Relaxed structures from a DFT study of Ru on Al's site in Al4Sb3As (P-43m)

They can include metastable forms and reference structures, such as a clean host or a free molecule. Learned potentials proposed many of the starting structures, and made any amorphous part.

A periodic cell (Al23As6RuSb18, charge -1), relaxed in r2SCAN+rVV10 with forces of up to 0.13 eV/Å left:
48
Lattice="-6.0351 -6.0351 6.0351 -6.0351 6.0351 6.0351 -6.0351 0 -12.0703" pbc="T T T"
Sb -9.079 -0.032 -9.002
Al -7.454 1.483 -7.546
Al -10.606 -1.508 -7.378
As -6.044 0.033 -6.064
Sb -9.036 3.044 -6.054
As -12.07 0.003 -6.008
Sb -9.078 -3.094 -5.848
Ru -10.679 -4.776 -4.749
Al -13.464 -1.5 -4.555
Al -7.448 -1.431 -4.601
Al -10.604 1.467 -4.579
Al -4.607 1.486 -4.623
Sb -11.9 -3.155 -3.157
Sb -3.067 0.014 -3.059
Sb -15.042 -0.034 -2.968
Sb -9.022 0.012 -3.022
Sb -12.074 3.042 -3.006
Al -10.599 -1.491 -1.506
Al -10.607 4.684 -1.518
Al -4.572 -1.448 -1.442
Al -13.513 1.475 -1.39
Al -7.476 1.472 -1.449
As -0.181 -0.041 -0.052
Sb -9.014 -2.997 0.006
As -12.027 -0.015 -0.031
As -6.028 0.009 0.001
Sb -9.064 3.063 -0.041
Al -13.54 -1.373 1.442
Al -10.605 1.46 1.425
Al -1.503 -1.471 1.462
Al -7.452 -1.445 1.472
Al -4.587 1.433 1.473
Al -7.497 4.589 1.452
Sb -12.087 -2.975 3.007
Sb -9.04 0.01 3.021
Sb -15.099 0.195 2.959
Sb -12.041 3.028 3.02
Sb -6.047 3.016 3.021
Sb -6.016 -3.03 3.054
Al -7.549 -4.584 4.556
Al -10.621 -1.438 4.6
Al -7.478 1.448 4.61
Al -13.47 1.454 4.613
Al -4.631 4.61 4.617
Sb -9.063 -3.014 6.052
As -12.059 -0.004 6.069
Sb -9.087 2.978 6.058
Al -10.603 1.403 7.535

A periodic cell (Al23As6RuSb18, charge -1, atomic moments summing to 1.4 μB), relaxed in r2SCAN+rVV10 with forces of up to 0.12 eV/Å left:
48
Lattice="-6.0351 -6.0351 6.0351 -6.0351 6.0351 6.0351 -6.0351 0 -12.0703" pbc="T T T"
Sb -9.05 -0.019 -9.023
Al -7.496 1.477 -7.465
Al -10.588 -1.501 -7.425
Sb -9.027 -3.117 -5.967
As -12.058 -0.021 -6.019
As -6.052 0.014 -6.032
Sb -9.07 3.041 -6.023
Ru -10.686 -4.609 -4.652
Al -7.477 -1.465 -4.601
Al -10.616 1.453 -4.582
Al -4.604 1.466 -4.594
Al -13.473 -1.495 -4.55
Sb -12.01 -3.096 -3.002
Sb -6.02 -3.008 -3.006
Sb -15.062 -0.018 -3.01
Sb -9.051 -0.018 -3.021
Sb -3.032 0.004 -3.039
Sb -12.063 3.04 -3.036
Al -13.489 1.464 -1.457
Al -7.488 1.45 -1.463
Al -10.634 4.664 -1.497
Al -10.63 -1.463 -1.442
Al -4.57 -1.451 -1.444
Sb -9.036 -3.008 0.017
As -12.049 0.015 -0.006
As -6.032 0.002 -0.009
Sb -9.063 3.053 -0.044
Al -13.549 -1.38 1.442
Al -1.45 -1.433 1.429
Al -10.614 1.473 1.437
Al -7.488 4.578 1.443
Al -7.463 -1.445 1.463
Al -4.574 1.426 1.453
Sb -12.096 -2.985 3.008
Sb -6.024 -3.024 3.035
Sb -9.049 0.01 3.017
Sb -15.137 0.146 2.951
Sb -6.035 2.997 3.003
Al -7.488 -4.61 4.579
Al -10.616 -1.453 4.594
Al -7.469 1.436 4.604
Al -13.508 1.455 4.596
Al -4.609 4.593 4.58
Sb -9.04 -3.026 6.038
As -12.071 -0.006 6.04
Sb -9.057 2.998 6.049
As -6.048 6.024 6.009
Al -10.615 1.427 7.501

A periodic cell (Al23As6RuSb18, charge +1), relaxed in r2SCAN+rVV10:
48
Lattice="-6.0351 -6.0351 6.0351 -6.0351 6.0351 6.0351 -6.0351 0 -12.0703" pbc="T T T"
Al -7.498 -1.462 -10.588
Sb -9.056 -0.021 -9.02
Al -7.462 1.415 -7.481
As -12.063 -6.032 -6.028
Sb -9.103 -3.083 -5.964
As -6.04 -0.008 -6.017
Sb -9.03 3.013 -6.05
Ru -10.662 -4.641 -4.643
Al -13.483 -1.46 -4.62
Al -7.482 -1.451 -4.551
Al -10.616 1.456 -4.586
Al -4.607 1.464 -4.567
Sb -11.986 -3.095 -3.089
Sb -15.06 -0.024 -3.025
Sb -9.045 0.014 -3.015
Sb -3.021 0.009 -3.011
Sb -12.078 3.016 -3.001
Al -16.628 -1.46 -1.458
Al -10.653 4.611 -1.452
Al -10.575 -1.454 -1.45
Al -4.582 -1.439 -1.437
Al -13.517 1.419 -1.44
Al -7.472 1.463 -1.438
Sb -9.05 -3.026 0.018
As -12.052 -0.012 -0.021
As -6.032 0.006 0.003
Sb -9.045 3.053 -0.02
Al -13.519 -1.424 1.414
Al -10.606 1.455 1.421
Al -7.484 4.608 1.45
Al -7.471 -1.44 1.452
Al -4.586 1.44 1.467
Sb -12.092 -2.982 3.024
Sb -6.025 -3.025 3.015
Sb -9.049 0.009 3.008
Sb -15.151 0.083 2.952
Sb -12.043 3.015 3.015
Sb -6.044 3.027 3.015
Al -7.494 -4.559 4.581
Al -4.623 -1.459 4.62
Al -10.615 -1.436 4.587
Al -13.501 1.482 4.597
Al -7.489 1.46 4.583
Sb -9.061 -3.018 6.043
As -12.077 0.001 6.027
As -6.036 0.023 6.035
Sb -9.052 3.02 6.042
Al -10.614 1.435 7.48

A periodic cell (Al23As6RuSb18, charge +1, atomic moments summing to 1.4 μB), relaxed in r2SCAN+rVV10:
48
Lattice="-6.0351 -6.0351 6.0351 -6.0351 6.0351 6.0351 -6.0351 0 -12.0703" pbc="T T T"
Sb -9.07 -0.035 -9.02
Al -7.476 1.427 -7.506
Al -10.658 -1.474 -7.423
Sb -9.038 3.032 -6.055
As -12.076 0.02 -6.023
As -6.035 0.021 -6.04
Sb -9.104 -3.055 -5.886
Ru -10.695 -4.681 -4.684
Al -13.49 -1.47 -4.611
Al -7.43 -1.424 -4.558
Al -10.619 1.46 -4.581
Al -4.611 1.483 -4.588
Sb -11.921 -3.074 -3.08
Sb -15.056 -0.033 -2.991
Sb -9.032 0.018 -3.028
Sb -3.05 0.005 -3.043
Sb -12.09 3.033 -2.998
Al -10.643 4.642 -1.475
Al -10.562 -1.44 -1.442
Al -4.576 -1.44 -1.44
Al -13.509 1.428 -1.41
Al -7.464 1.463 -1.439
Sb -9.027 -3.022 0.015
As -12.032 0 -0.01
As -6.029 0 -0.003
Sb -9.051 3.058 -0.041
Al -13.522 -1.398 1.414
Al -10.587 1.463 1.428
Al -7.49 4.598 1.442
Al -1.495 -1.482 1.457
Al -7.449 -1.447 1.459
Al -4.594 1.43 1.464
Sb -12.095 -2.969 3.022
Sb -6.024 -3.044 3.034
Sb -9.042 -0.003 3.008
Sb -15.138 0.15 2.967
Sb -12.027 3.017 3.016
Sb -6.054 3.009 3.002
Al -7.523 -4.592 4.563
Al -10.611 -1.437 4.596
Al -7.489 1.45 4.583
Al -13.46 1.476 4.616
Al -4.605 4.568 4.575
Sb -9.059 -3.03 6.046
As -12.061 -0.007 6.047
Sb -9.075 2.991 6.036
As -6.117 5.986 5.997
Al -10.604 1.419 7.502

A periodic cell (Al23As6RuSb18, charge +3), relaxed in r2SCAN+rVV10 with forces of up to 0.13 eV/Å left:
48
Lattice="-6.0351 -6.0351 6.0351 -6.0351 6.0351 6.0351 -6.0351 0 -12.0703" pbc="T T T"
Sb -9.07 -0.022 -9.033
Al -7.5 1.398 -7.483
Al -10.588 4.562 -7.491
Sb -9.181 -3.127 -5.961
As -6.038 -0.008 -6.046
Sb -9.018 3.025 -6.042
As -12.065 6.005 -6.03
Ru -10.685 -4.656 -4.624
Al -10.625 1.478 -4.599
Al -4.63 1.452 -4.572
Al -7.429 -1.416 -4.55
Sb -11.953 -3.113 -3.059
Sb -15.066 -0.022 -3.005
Sb -9.052 0.022 -3.049
Sb -3.025 0.011 -3.01
Sb -12.095 3.011 -3.006
Al -10.668 4.597 -1.462
Al -10.569 -1.403 -1.43
Al -4.596 -1.427 -1.449
Al -13.482 1.41 -1.421
Al -7.466 1.463 -1.438
Sb -9.057 -3.063 -0.001
As -12.04 -0.001 0.002
As -6.032 0.011 -0.015
Sb -9.046 3.058 -0.031
Al -13.495 -1.422 1.414
Al -7.448 -1.41 1.445
Al -10.581 1.462 1.421
Al -7.486 4.608 1.439
Al -1.482 -1.471 1.472
Al -4.605 1.437 1.458
Sb -12.079 -2.984 3.043
Sb -6.032 -3.041 3.014
Sb -9.054 0 3.007
Sb -15.169 0.097 2.974
Sb -12.04 2.999 3
Sb -6.044 3.038 3.004
Al -7.475 -4.587 4.592
Al -10.604 -1.428 4.614
Al -4.652 -1.417 4.617
Al -13.452 1.467 4.612
Al -7.482 1.471 4.574
As -12.062 -0.009 6.044
As -6.038 0.047 6.035
Sb -9.075 3.009 6.023
Sb -9.036 -3.036 6.059
Al -7.449 -1.415 7.443
Al -10.61 1.43 7.482

A periodic cell (Al23As6RuSb18, charge +3, atomic moments summing to 1.2 μB), relaxed in r2SCAN+rVV10:
48
Lattice="-6.0351 -6.0351 6.0351 -6.0351 6.0351 6.0351 -6.0351 0 -12.0703" pbc="T T T"
Sb -9.057 -0.018 -9.027
Al -7.481 1.402 -7.461
As -6.033 0.002 -6.022
Sb -9.029 3.024 -6.045
Sb -9.135 -3.094 -5.941
Ru -10.671 -4.653 -4.65
Al -10.632 1.466 -4.591
Al -4.62 1.46 -4.553
Al -7.448 -1.417 -4.546
Sb -11.952 -3.107 -3.102
Sb -15.061 -0.027 -3.023
Sb -9.061 0.016 -3.034
Sb -3.033 -0.001 -3.011
Sb -12.086 3.028 -2.997
Al -16.627 -1.462 -1.462
Al -10.559 -1.419 -1.41
Al -4.596 -1.434 -1.437
Al -13.498 1.398 -1.448
Al -7.463 1.455 -1.435
Al -10.668 4.614 -1.444
Sb -9.056 -3.057 0.021
As -12.046 -0.002 -0.008
As -6.038 0 -0.002
Sb -9.029 3.059 -0.032
Al -13.493 -1.424 1.411
Al -7.461 -1.432 1.446
Al -10.579 1.459 1.411
Al -7.477 4.625 1.444
Al -1.479 -1.468 1.475
Al -4.609 1.436 1.462
Sb -15.153 0.107 2.945
Sb -12.087 -2.98 3.04
Sb -6.03 -3.044 3.016
Sb -9.046 0 3.005
Sb -12.043 2.994 2.991
Sb -6.056 3.026 3.013
Al -7.5 -4.573 4.583
Al -10.604 -1.434 4.598
Al -4.66 -1.425 4.599
Al -13.452 1.483 4.631
Al -7.492 1.459 4.58
As -12.055 -0.006 6.038
As -6.04 0.035 6.037
Sb -9.068 3.016 6.031
As -6.043 6.011 6.029
Sb -9.058 -3.038 6.051
Al -7.455 -1.44 7.429
Al -10.607 1.434 7.479

A periodic cell (Al23As6RuSb18, charge -3), relaxed in r2SCAN+rVV10 with forces of up to 0.14 eV/Å left:
48
Lattice="-6.0351 -6.0351 6.0351 -6.0351 6.0351 6.0351 -6.0351 0 -12.0703" pbc="T T T"
Al -7.421 -1.298 -10.649
Sb -9.039 0.011 -8.999
Al -7.49 1.566 -7.485
Al -10.543 -1.511 -7.396
As -6.105 0.024 -6.051
As -12.042 -0.01 -6.008
Sb -9.087 3.132 -6.001
Sb -9.16 -3.235 -5.902
Al -7.537 -1.524 -4.655
Ru -10.626 -4.887 -4.596
Al -10.61 1.496 -4.579
Al -4.639 1.451 -4.625
Al -13.422 -1.526 -4.525
Sb -11.928 -3.232 -3.124
Sb -3.06 -0.002 -3.092
Sb -6.026 -3.01 -2.999
Sb -14.982 -0.005 -2.984
Sb -9.054 -0.026 -3.035
Sb -12.029 3.132 -3.046
Al -10.682 -1.507 -1.506
Al -7.493 1.448 -1.468
Al -10.591 4.73 -1.477
Al -4.551 -1.462 -1.449
Al -16.684 -1.312 -1.413
Al -13.486 1.56 -1.424
Sb -9.049 -2.984 0.026
As -12.056 0.024 -0.023
As -6.024 0.007 -0.016
Sb -9.071 3.019 -0.021
Al -7.468 -1.424 1.465
Al -13.567 -1.297 1.487
Al -10.617 1.441 1.455
Al -4.58 1.427 1.471
Al -7.478 4.533 1.462
Sb -12.101 -2.99 2.998
Sb -6.002 -2.991 3.019
Sb -6.005 3.013 3.047
Sb -9.045 0.009 3.06
Sb -15.009 0.199 3.12
Al -7.555 -4.558 4.49
Al -10.633 -1.468 4.617
Al -7.459 1.461 4.632
Al -13.417 1.467 4.719
As -6.12 -5.895 5.925
Sb -9.049 -3.021 6.052
As -12.011 -0.019 6.131
Sb -9.02 3.038 6.089
Al -10.547 1.429 7.544

A periodic cell (Al23As6RuSb18, charge -3, atomic moments summing to 1.4 μB), relaxed in r2SCAN+rVV10 with forces of up to 0.11 eV/Å left:
48
Lattice="-6.0351 -6.0351 6.0351 -6.0351 6.0351 6.0351 -6.0351 0 -12.0703" pbc="T T T"
Sb -9.028 0.018 -9.054
Al -7.44 1.548 -7.538
Al -10.54 -1.457 -7.432
As -6.037 0.041 -6.073
As -12.058 0.001 -6.023
Sb -9.046 3.044 -6.026
Sb -9.139 -3.093 -5.911
Ru -10.703 -4.746 -4.698
Al -7.497 -1.447 -4.676
Al -10.612 1.474 -4.577
Al -4.587 1.46 -4.634
Al -13.458 -1.47 -4.511
Sb -11.93 -3.104 -3.12
Sb -3.039 0.003 -3.06
Sb -6.073 -3.002 -3.008
Sb -15.054 0.006 -2.974
Sb -9.049 -0.018 -3.024
Sb -12.061 3.045 -3.007
Al -4.575 -1.471 -1.464
Al -10.699 -1.449 -1.47
Al -7.49 1.442 -1.461
Al -10.573 4.654 -1.487
Al -13.54 1.536 -1.382
Sb -9.04 -2.988 -0.024
As -12.082 0.03 0.025
As -6.025 -0.011 -0.015
Sb -9.069 3.006 -0.001
Al -4.563 1.43 1.426
Al -7.473 -1.454 1.456
Al -13.562 -1.382 1.507
Al -10.643 1.462 1.474
Al -7.482 4.55 1.457
Sb -12.065 -3.019 3.01
Sb -6.015 -2.999 3.045
Sb -9.053 0.001 3.033
Sb -15.133 0.128 2.979
Sb -6.011 2.985 3.006
Al -7.485 -4.61 4.571
Al -10.616 -1.467 4.61
Al -13.516 1.389 4.605
Al -7.467 1.445 4.608
Al -4.611 4.606 4.607
Sb -9.018 -3.012 6.043
As -6.114 5.999 5.962
As -12.048 -0.023 6.084
Sb -9.07 2.988 6.059
Al -10.612 1.418 7.535
Al -7.464 4.605 7.46

A periodic cell (Al23As6RuSb18, charge -2, atomic moments summing to 0.7 μB), relaxed in r2SCAN+rVV10 with forces of up to 0.13 eV/Å left:
48
Lattice="-6.0351 -6.0351 6.0351 -6.0351 6.0351 6.0351 -6.0351 0 -12.0703" pbc="T T T"
Sb -9.068 0.001 -9.004
Al -7.501 1.539 -7.491
Al -10.573 -1.517 -7.402
As -12.053 -0.013 -6.01
As -6.105 0.018 -6.046
Sb -9.077 3.101 -6.011
Sb -9.141 -3.203 -5.909
Ru -10.662 -4.855 -4.632
Al -7.531 -1.511 -4.638
Al -10.616 1.483 -4.577
Al -4.642 1.464 -4.632
Al -13.438 -1.53 -4.537
Sb -11.94 -3.2 -3.103
Sb -3.08 0.002 -3.092
Sb -6.036 -3.008 -3
Sb -14.998 -0.018 -2.991
Sb -9.058 -0.022 -3.03
Sb -12.056 3.1 -3.039
Al -10.666 -1.502 -1.492
Al -4.574 -1.448 -1.453
Al -7.5 1.456 -1.475
Al -10.607 4.708 -1.485
Al -13.493 1.531 -1.427
Sb -9.043 -2.991 0.019
As -12.048 0.021 -0.023
As -6.037 0.015 -0.016
Sb -9.072 3.044 -0.034
Al -1.439 -1.355 1.42
Al -10.621 1.464 1.446
Al -7.472 -1.426 1.461
Al -13.553 -1.327 1.477
Al -4.587 1.433 1.459
Al -7.487 4.566 1.452
Sb -12.095 -2.98 3.001
Sb -6.018 -3.004 3.019
Sb -9.046 0.023 3.039
Sb -6.027 3.014 3.027
Sb -15.038 0.203 3.073
Al -7.564 -4.572 4.493
Al -10.621 -1.45 4.605
Al -7.463 1.452 4.625
Al -13.433 1.457 4.695
As -6.15 -5.955 5.915
Sb -9.052 -3.02 6.041
As -12.014 -0.011 6.113
Sb -9.046 3.027 6.065
Al -10.559 1.428 7.544
Al -10.657 -1.367 10.631

A periodic cell (Al23As6RuSb18, charge -2, atomic moments summing to 2.1 μB), relaxed in r2SCAN+rVV10 with forces of up to 0.13 eV/Å left:
48
Lattice="-6.0351 -6.0351 6.0351 -6.0351 6.0351 6.0351 -6.0351 0 -12.0703" pbc="T T T"
Sb -9.025 0.011 -9.068
Al -10.567 -1.44 -7.467
Al -7.454 1.5 -7.509
As -6.029 0.015 -6.056
Sb -9.091 -3.039 -5.985
As -12.061 0.002 -6.033
Sb -9.048 3.025 -6.032
Ru -10.662 -4.622 -4.632
Al -7.492 -1.445 -4.636
Al -4.585 1.448 -4.61
Al -10.618 1.465 -4.585
Al -13.488 -1.447 -4.538
Sb -12.008 -3.042 -3.054
Sb -6.058 -3.011 -3.01
Sb -15.086 0.005 -2.993
Sb -9.053 -0.008 -3.019
Sb -3.02 0.004 -3.035
Sb -12.067 3.026 -3.016
Sb -6.027 3.011 -3.02
Al -4.578 -1.462 -1.458
Al -10.668 -1.44 -1.45
Al -7.486 1.444 -1.454
Al -10.59 4.614 -1.472
Al -13.536 1.5 -1.417
Sb -9.047 -3.006 -0.012
As -12.086 0.017 0.018
As -6.028 -0.007 -0.009
Sb -9.062 3.006 0.006
Al -4.563 1.438 1.429
Al -7.477 -1.456 1.453
Al -13.545 -1.421 1.486
Al -10.64 1.452 1.463
Al -7.482 4.566 1.451
Sb -6.028 -3.008 3.038
Sb -9.055 0 3.023
Sb -15.128 0.057 2.982
Sb -6.019 2.993 3.001
Al -7.46 -4.623 4.597
Al -10.614 -1.463 4.601
Al -13.536 1.406 4.58
Al -7.474 1.446 4.596
Al -4.611 4.59 4.602
Sb -9.021 -3.014 6.035
Sb -9.066 2.996 6.047
As -6.031 6.027 6.028
As -12.066 -0.011 6.05
Al -10.629 1.433 7.509
Al -7.461 4.592 7.451

A periodic cell (Al23As6RuSb18, atomic moments summing to 0.7 μB), relaxed in r2SCAN+rVV10 with forces of up to 0.10 eV/Å left:
48
Lattice="-6.0351 -6.0351 6.0351 -6.0351 6.0351 6.0351 -6.0351 0 -12.0703" pbc="T T T"
Sb -9.069 -0.027 -9.009
Al -7.461 1.453 -7.512
Al -10.638 -1.478 -7.409
Sb -9.038 3.032 -6.052
As -12.075 0.019 -6.015
As -6.038 0.024 -6.04
Sb -9.07 -3.059 -5.901
Ru -10.667 -4.677 -4.69
Al -13.48 -1.473 -4.581
Al -7.452 -1.422 -4.568
Al -10.612 1.468 -4.578
Al -4.605 1.484 -4.591
Sb -11.943 -3.099 -3.101
Sb -15.063 -0.024 -2.992
Sb -9.032 0.022 -3.015
Sb -3.046 0.016 -3.034
Sb -12.083 3.034 -3.002
Al -10.583 -1.461 -1.468
Al -10.635 4.653 -1.486
Al -4.58 -1.436 -1.437
Al -13.52 1.45 -1.413
Al -7.475 1.474 -1.441
Sb -9.028 -3.007 0.017
As -12.04 -0.005 -0.022
As -6.032 0.014 0.006
As -0.087 -0.024 -0.01
Sb -9.056 3.067 -0.031
Al -13.533 -1.394 1.424
Al -10.604 1.465 1.424
Al -1.494 -1.471 1.466
Al -7.461 -1.438 1.467
Al -4.587 1.442 1.474
Al -7.493 4.605 1.451
Sb -12.093 -2.971 3.016
Sb -6.03 -3.027 3.044
Sb -9.047 0.014 3.016
Sb -15.123 0.143 2.961
Sb -12.04 3.027 3.019
Sb -6.05 3.023 3.017
Al -7.524 -4.582 4.579
Al -10.62 -1.431 4.596
Al -13.489 1.476 4.603
Al -7.487 1.458 4.598
Al -4.608 4.592 4.6
Sb -9.063 -3.011 6.049
As -12.073 0.006 6.047
Sb -9.079 2.999 6.047
Al -10.617 1.426 7.511

A periodic cell (Al23As6RuSb18, charge +2, atomic moments summing to 0.6 μB), relaxed in r2SCAN+rVV10:
48
Lattice="-6.0351 -6.0351 6.0351 -6.0351 6.0351 6.0351 -6.0351 0 -12.0703" pbc="T T T"
Al -7.508 -1.467 -10.59
Sb -9.064 -0.023 -9.024
Al -7.483 1.405 -7.479
Sb -9.143 -3.092 -5.954
As -6.038 -0.004 -6.029
Sb -9.028 3.023 -6.046
Ru -10.678 -4.651 -4.641
Al -10.623 1.463 -4.591
Al -4.617 1.461 -4.567
Al -7.452 -1.438 -4.549
Sb -11.965 -3.097 -3.079
Sb -15.058 -0.021 -3.013
Sb -9.046 0.016 -3.033
Sb -3.025 0.008 -3.013
Sb -12.084 3.02 -3
Al -16.628 -1.467 -1.463
Al -10.568 -1.431 -1.439
Al -4.586 -1.436 -1.442
Al -13.498 1.414 -1.43
Al -7.466 1.46 -1.435
Al -10.66 4.606 -1.45
Sb -9.052 -3.042 0.01
As -12.043 -0.005 -0.011
As -6.029 0.005 -0.004
Sb -9.043 3.054 -0.027
Al -13.504 -1.422 1.411
Al -7.459 -1.432 1.447
Al -10.591 1.456 1.421
Al -7.484 4.608 1.447
Al -4.597 1.438 1.466
Sb -12.089 -2.98 3.034
Sb -6.028 -3.035 3.012
Sb -9.049 0.003 3.006
Sb -15.165 0.096 2.961
Sb -12.034 3.007 3.008
Sb -6.048 3.029 3.012
Al -7.494 -4.565 4.58
Al -10.61 -1.431 4.597
Al -4.643 -1.443 4.617
Al -13.469 1.479 4.61
Al -7.489 1.462 4.578
Sb -9.058 -3.027 6.05
As -12.067 -0.005 6.037
As -6.04 0.032 6.037
Sb -9.059 3.016 6.034
As -6.036 6.022 6.032
Al -7.456 -1.444 7.441
Al -10.608 1.433 7.482

A periodic cell (Al23As6RuSb18, charge +2, atomic moments summing to 2.1 μB), relaxed in r2SCAN+rVV10:
48
Lattice="-6.0351 -6.0351 6.0351 -6.0351 6.0351 6.0351 -6.0351 0 -12.0703" pbc="T T T"
Sb -9.062 -0.039 -9.021
Al -7.479 1.416 -7.491
Sb -9.036 3.031 -6.057
As -12.073 0.025 -6.025
As -6.03 0.024 -6.039
Sb -9.086 -3.065 -5.885
Ru -10.668 -4.679 -4.682
Al -7.426 -1.397 -4.551
Al -10.622 1.464 -4.585
Al -4.617 1.482 -4.575
Sb -11.91 -3.096 -3.092
Sb -15.057 -0.041 -3.002
Sb -9.042 0.025 -3.027
Sb -3.059 -0.002 -3.038
Sb -12.098 3.034 -3.007
Al -10.663 4.634 -1.476
Al -10.559 -1.422 -1.423
Al -4.592 -1.435 -1.437
Al -13.503 1.409 -1.432
Al -7.463 1.465 -1.436
Sb -9.036 -3.031 0.022
As -12.037 0.002 -0.007
As -6.036 0.003 -0.001
Sb -9.04 3.07 -0.046
Al -13.514 -1.411 1.408
Al -10.582 1.47 1.418
Al -7.488 4.611 1.443
Al -7.449 -1.435 1.461
Al -4.603 1.43 1.469
Sb -6.032 -3.056 3.033
Sb -12.093 -2.967 3.032
Sb -9.046 0 3.005
Sb -15.113 0.155 2.973
Sb -12.041 3.008 3.003
Sb -6.06 3.014 3.003
Al -7.528 -4.603 4.567
Al -4.647 -1.458 4.627
Al -10.603 -1.437 4.602
Al -13.444 1.48 4.641
Al -7.49 1.451 4.581
Al -4.6 4.572 4.576
Sb -9.089 2.988 6.026
As -6.113 5.984 6.003
Sb -9.055 -3.043 6.052
As -12.053 -0.01 6.052
Al -7.45 -1.463 7.446
Al -10.603 1.418 7.499
Al -7.538 4.55 7.479

A periodic cell (Al47As12RuSb36, charge -1), relaxed in r2SCAN+rVV10:
96
Lattice="6.0351 12.0703 6.0351 6.0351 6.0351 -12.0703 -6.0351 12.0703 -6.0351" pbc="T T T"
Sb 3.002 12.085 -15.082
Sb -0.012 15.13 -15.095
Sb 3.023 24.125 -15.077
Al 1.463 16.742 -13.575
Al 4.583 13.522 -13.51
Al 4.571 25.591 -13.517
As -0.016 12.091 -12.065
As 6.028 12.065 -12.065
Sb 2.992 15.117 -12.097
As -0.007 18.109 -12.069
As 6.039 18.092 -12.058
Sb 3.03 21.14 -12.063
As 6.03 24.154 -12.059
Al 4.648 10.551 -10.612
Al 1.449 13.523 -10.615
Al 7.485 13.498 -10.611
Al -1.451 16.663 -10.613
Al 4.573 16.655 -10.624
Al 1.449 19.563 -10.633
Al 7.459 19.557 -10.63
Al 4.579 22.71 -10.606
Al 7.47 25.615 -10.614
Sb 6.218 8.929 -9.164
Sb 3.042 12.037 -9.07
Sb 6.015 15.075 -9.061
Sb 3.008 18.11 -9.052
Sb 9.003 18.094 -9.086
Sb -0.011 9.067 -9.047
Sb -3.033 12.077 -9.031
Sb -0.031 15.072 -9.024
Sb 6.03 21.135 -9.044
Sb 3.01 24.159 -9.038
Al 4.64 7.491 -7.542
Al 1.449 10.626 -7.476
Al 7.468 10.587 -7.505
Al 4.577 13.504 -7.481
Al 7.458 16.649 -7.489
Al 1.442 16.651 -7.484
Al 10.552 19.544 -7.524
Al 4.578 19.559 -7.479
Al 1.441 22.698 -7.477
Al 7.472 22.708 -7.467
Al 4.584 25.625 -7.482
Al -1.507 13.533 -7.411
Sb 3.035 9.03 -6.058
As 11.913 18.051 -6.138
Sb 3 3.03 -6.023
As -0.015 6.05 -6.025
Sb -3.041 9.096 -6.021
As 6.015 12.044 -6.04
As -0.001 12.073 -6.029
Sb 3.012 15.082 -6.03
Sb 9.005 15.061 -6.039
As 0.005 18.1 -6.039
As 6.025 18.107 -6.03
Sb 3.014 21.132 -6.028
Sb 9.038 21.127 -6.035
Sb -3.107 14.987 -5.826
Ru -4.7 13.327 -4.717
Al 1.449 7.48 -4.573
Al 4.574 10.61 -4.587
Al -1.502 10.702 -4.559
Al 1.432 13.527 -4.572
Al 7.45 13.495 -4.591
Al -1.449 16.645 -4.589
Al 10.568 16.649 -4.614
Al 4.578 16.66 -4.579
Al 1.443 19.55 -4.591
Al 7.472 19.56 -4.581
Al 4.572 22.714 -4.574
Sb -3.06 12.292 -3.059
Sb -0.016 3.017 -2.999
Sb 2.994 5.999 -2.976
Sb 6.031 9.048 -3.012
Sb -0.03 9.075 -3.029
Sb 3.012 12.07 -3.016
Sb 0.012 15.112 -2.991
Sb 6.029 15.088 -3.013
Sb 3.022 18.125 -3.006
Sb 9.038 18.107 -3.014
Sb -0.013 21.108 -3.032
Al 1.397 22.702 -1.453
Al 1.454 4.514 -1.364
Al 4.583 7.472 -1.445
Al 1.44 10.617 -1.448
Al -1.419 13.525 -1.418
Al 4.578 13.522 -1.441
Al 1.458 16.677 -1.432
Al 7.468 16.67 -1.44
Al 4.571 19.589 -1.424
Sb 3.007 9.042 -0.004
As 6.026 12.072 0.009
Sb 3.017 15.096 0.016
Al 4.572 10.616 1.446
Al 7.47 13.523 1.465
Al 4.587 16.667 1.468
